Computed values

zinc-blende GaAs [F-43m], N on As's site next to Se on As's site, charge +1 / DFT-r2SCAN (remark: such values missed their lab check; one k-point can split like atoms by about 0.3 eV) / mean initial-state As 3d binding energy shift of 2 atoms at 3.4 Å from the defect centre, relative to the pristine crystal: 0.27 eV / initial-state As 3d BE shift vs. pristine bulk (one atom, 4.4 Å from defect center): 0.18 eV / mean initial-state As 3d binding energy shift of 4 atoms at 5.2 Å from the defect centre, relative to the pristine crystal: 0.16 eV
AlAs, tellurium dopant on an arsenic site adjacent to a beryllium dopant on an aluminum site (TeAs–BeAl), net charge 0 e / DFT-r2SCAN (remark: such values missed their lab check; one k-point can split like atoms by about 0.3 eV) / mean initial-state As 3d binding energy shift of 3 atoms at 2.9 Å from the defect centre, relative to the pristine crystal: -0.24 eV